Computed values

Q: What does r²SCAN give for orthorhombic La3CuAl4 in Pmmn?
A: The La 5d electron count per atom (filled states) is 2.2, the occupied La 5d band center relative to the Fermi level is -1.72 eV, the La 4f electron count per atom (filled states) is 0.1, the occupied La 4f band center relative to the Fermi level is -1.28 eV, the Cu 3d electron count per atom (filled states) is 9.7 and the occupied Cu 3d band center relative to the Fermi level is -3.40 eV.

Q: What does r²SCAN give for monoclinic Pd7Au5 in C2/m?
A: The hyperbolic bandwidth is 0.00 eV and the average interband ε₂ between 800 and 2500 nm is 41.